Computed values

SnSi₅N₈ [Pm], B incorporated on the Si sublattice (B_Si) (site 5 of 5), 1 out of 10
functional: DFT (r2SCAN)
remark: doubtful
highest spin magnetic moment among all atomic sites: 0.501 μB

BaCaMnTe3 [Cmcm]
functional: DFT (r2SCAN)
remark: not the ground state
highest spin magnetic moment among all atomic sites: 4.457 μB

FeCo₅ (101) surface [P4/mmm], t_film = 14.3 Å
functional: HSE12
highest spin magnetic moment among all atomic sites: 3.330 μB

Sr₈Zn₆SF₂₇ [P6̄]
functional: DFT-PBEsol
highest spin magnetic moment among all atomic sites: 0.545 μB

Sr₂FeO₃ (010) surface [Immm], t_film = 7.6 Å
functional: HISS
highest spin magnetic moment among all atomic sites: 3.477 μB

NiAsO₄ [I4₁md]
functional: DFT (r2SCAN)
highest spin magnetic moment among all atomic sites: 0.994 μB

Ba₈AgAs₅ [I4̄], Ge incorporated on the As sublattice (Ge_As) (site 1 of 2), 20% Ge doping
functional: DFT (r2SCAN)
remark: doubtful: differences from other cells or methods may come from unequal k-meshes, smearings or other settings
highest spin magnetic moment among all atomic sites: 0.520 μB

scheelite ErVO₄ (001) surface, t_film = 8.3 Å
functional: DFT (r2SCAN)
highest spin magnetic moment among all atomic sites: 2.960 μB

CeP₂ [P2₁/c]
functional: DFT-PBEsol
highest spin magnetic moment among all atomic sites: 0.205 μB

Rb2RuI6 [Fm-3m], (111) surface, 19.1 Å film
functional: hybrid DFT (HSE06)
highest spin magnetic moment among all atomic sites: 1.740 μB

MgSnF₆ [R3̄], Sb incorporated on the Sn sublattice (Sb_Sn), 1 out of 4
functional: DSH
remark: doubtful: differences from other cells or methods may come from unequal k-meshes, smearings or other settings
highest spin magnetic moment among all atomic sites: 0.454 μB

Ba₃Hf₂MnO₉ [P3̄m1]
functional: AM05
highest spin magnetic moment among all atomic sites: 2.582 μB